Calculated properties

1. hydrogen-passivated Si(100)-2×1 surface with a single H on every dimer atom, surface Si atom (bonded to H and 2 Si, and to C of the adsorbate; 0.1 Å above the adsorbate-free surface's top heavy atom) beside reacted GaMe3 (split into C2H6Ga (on Si) and CH3 (on Si)), 0.85 nm⁻² coverage: r2SCAN+rVV10 (remark: other products may be lower) r(Si-H) 1.49 angstrom, minimum bond distance r_min(Si–Si) 2.35 angstrom, max. Si-Si bond distance 2.36 angstrom, surface–adsorbate Si–C bond length 1.89 angstrom
2. baddeleyite-type HfO2, S_O center, charge +3, spin 1/2, on the O site with 3 Hf at a mean 2.08 Å, about C1 symmetry, nucleus: Hf with 7 O at 2.02 to 2.24 Å and 1 S at 3.23 Å, 3.23 Å from the atom with the most spin: DD-PBE0 on HSE06 geometries (remark: this charge is never the stable one; the isotropic part lacks core polarization) ¹⁷⁷Hf isotropic hyperfine parameter a_iso 7.78 MHz, axial hyperfine constant b of hafnium-177 with A∥ = a + 2b 1.05 MHz
3. an O vacancy in amorphous In-Zn oxide (In:Zn = 2:1), 168-atom sample no. 1: DD-PBE0 + transition-state theory with r2SCAN prefactors (remark: a learned potential made the glass; not checked against measurements) activation energy Ea for diffusion of the defect with charge +2 between 100 and 400 °C 0.84 eV, log₁₀(D₀ / cm² s⁻¹) for charge state +2, 100–400 °C -0.6
4. pristine Rh(111), C atom (in C2H5; bonded to 2 H and C, and to 2 Rh of the surface) of reacted ZnEt2 (split into C2H5Zn (on Rh) and C2H5 (on Rh)), 1.01 nm⁻² coverage: PBEsol ΔSCF on r2SCAN+rVV10 geometries (remark: its lab check passed, but had no case like this; other products may be lower) C 1s core-level binding energy (CLBE, Fermi-level reference, aligned to one measured peak) 284.00 eV
5. reaction W(CH3)6(g) + 2 SiH3CH3(g) → WSi2(s) + C2H6(g) + 6 CH4(g): optB88-vdW//rev-vdW-DF2 (remark: this method missed its lab check, putting depositions too far uphill) electronic energy change of the reaction, ΔE -7.70 eV, ΔrG at 200 °C, pi = 1 bar for every gas -9.41 eV, ΔrG at 300 °C, pi = 1 bar for every gas -9.83 eV, ΔrG at 400 °C, pi = 1 bar for every gas -10.24 eV
6. single H atom bound to the Co/Si-terminated CoSi(100) slab already carrying 16.2 extra Si adatoms per nm², periodic surface cell of 1.17 square nanometres: RPBE//rev-vdW-DF2 (remark: the same calculation in rev-vdW-DF2 missed its lab check on clean surfaces; the surface itself rearranges; the layer rearranges into a lower form than its reference; the layer is metastable) E_f [reference species: H2(g)] -0.77 eV, coverage-induced change in adsorption energy from the clean surface (positive if weaker) -0.65 eV
7. amorphous InGaZnO4 (a-InGaZnO4), O atom (neighbours In at 2.10 Å (which has 5 O), In at 2.22 Å (6 O), In at 2.24 Å (5 O), In at 2.39 Å (6 O)), defect-free, melt-quenched sample 2, broadened by 1 eV, energy scale aligned to the experimental peak of ZnO: LAK with a full core hole on r2SCAN geometries (remark: such values missed their lab check; a learned potential made the glass) rising-edge energy at 0.25 Mb in the O K-edge absorption spectrum 531.61 eV, spectral centroid Ec of the oxygen K-edge absorption in the range 528 to 548 eV 537.99 eV, O K-edge XAS peak position (1st of 4 peaks) 533.2 eV, O K-edge absorption peak energy (2nd of 4 peaks) 537.6 eV, energy of the 3rd of 4 peaks in the O K-edge XAS spectrum 539.7 eV, O K-edge XAS peak position (4th of 4 peaks) 546.3 eV
8. tetragonal (P42/nmc) phase of Hf0.5Zr0.5O2 doped with Mn on 3.12% of cation sites, with 1.56% of the O sites vacant for charge compensation, no applied stress, one SQS realization with cell contents Zr16Hf15MnO63: r2SCAN+rVV10 effective coordination of Mn atoms 5.2, average bond distance of Mn to its bonded neighbors 2.153 angstrom, effective coordination of Hf atoms 6.6, average bond distance of Hf to its bonded neighbors 2.135 angstrom, effective coordination of Zr atoms 6.7, average bond distance of Zr to its bonded neighbors 2.155 angstrom